DFT results

tetragonal ordered Sn0.125Ge0.75Si0.125 (P-42m); r²SCAN+rVV10; net spin moment: 0.00 μB per atom